First-principles data

Q: What does r2SCAN meta-GGA give for a neutral Zn vacancy (site 3 of 3) in Sr4Zn3Si (Pmm2) (32-atom cell, from the pure elements)?
A: The ΔEf is 0.75 eV.

Task: estimate the DFT (PBEsol) result for neutral interstitial zinc in Hf3In2PdPt2Zn (Cm) (27-atom cell, μi = μi(pure element)) (remark: doubtful: it relaxed to a cell whose proportions differ from the given one's by over 8%).
Answer: ΔEf 2.37 eV

Task: estimate the DFT (PBEsol) result for a neutral Ba vacancy in Ba2SnBi2 (P4/mbm) (30-atom cell, from the pure elements) (remark: doubtful).
Answer: ΔEf 2.65 eV

Q: What does HSE06 hybrid DFT give for the neutral barium vacancy (site 2 of 3) in Ba3CaTe4 (P2/c) (32-atom cell, μi = μi(pure element)) (remark: doubtful: it includes the strain energy of another functional's geometry)?
A: The ΔEf is 6.85 eV.

Task: estimate the rev-vdW-DF2 result for a neutral indium-on-tungsten antisite in In3Ti4W (P4/mmm) (32-atom cell, μi = μi(pure element)) (remark: doubtful: it includes the strain energy of another functional's geometry).
Answer: ΔEf 0.43 eV

Q: What does SevenNet-0 (machine-learned potential) give for a neutral Mg-on-Ca antisite (next to 3 Ag, 6 Ca and 5 Mg) in Ca3Mg2Ag (C2/m) (36-atom cell, from the pure elements)?
A: The ΔEf is 0.42 eV.

Q: What does SCAN+rVV10 give for a neutral Ga vacancy (site 2 of 3) in In2Ga3AlSb6 (Pm) (24-atom cell, from the pure elements) (remark: doubtful: it includes the strain energy of another functional's geometry)?
A: The ΔEf is 2.30 eV.

Q: What does r2SCAN+D3(BJ)-ATM give for a neutral oxygen interstitial defect in PdPtRuTa (Pmmm) (32-atom cell, μi = μi(pure element))?
A: The ΔEf is 0.24 eV.

Task: estimate the r2SCAN+D3(BJ)-ATM result for the neutral oxygen vacancy in OSeTe (P21/m) (24-atom cell, μi = μi(pure element)) (remark: doubtful: the cell's symmetry or starting geometry may have kept it from a lower structure).
Answer: ΔEf 2.08 eV

Q: What does PET-MAD-S 1.6 (machine-learned potential) give for a neutral magnesium-on-rhodium antisite in AuMg4Pd2Rh (R-3m) (32-atom cell, μi = μi(pure element))?
A: The ΔEf is 1.05 eV.

Task: estimate the r2SCAN+rVV10 result for a neutral B interstitial in PtNi5GeSi5 (Pm) (24-atom cell, from the pure elements).
Answer: ΔEf 2.45 eV

Q: What does DFT (PBEsol) give for a neutral Ga vacancy (site 3 of 4) in Ga8PAs7 (Cmm2) (32-atom cell, from the pure elements)?
A: The ΔEf is 3.48 eV.

Q: What does PET-OMAD-S (machine-learned potential) give for a neutral strontium-on-tin antisite (8-fold site) in Au2Sn5Sr5 (C2/m) (36-atom cell, μi = μi(pure element)) (remark: doubtful: a label or description may not fit the structure that was computed)?
A: The ΔEf is 1.17 eV.

Q: What does r2SCAN meta-GGA give for a neutral hydrogen interstitial defect in Al4C6Hf2Zr (R-3m) (52-atom cell, μi = μi(pure element))?
A: The ΔEf is -0.12 eV.

Q: What does HSE06 hybrid DFT give for a neutral Li interstitial in BaMg2As2 (I4/mmm) (45-atom cell, from the pure elements) (remark: doubtful: it includes the strain energy of another functional's geometry)?
A: The ΔEf is 1.32 eV.

Q: What does HSE06 hybrid DFT give for the neutral rubidium vacancy in CsRbS2 (Imm2) (32-atom cell, μi = μi(pure element)) (remark: doubtful: it includes the strain energy of another functional's geometry)?
A: The ΔEf is 2.84 eV.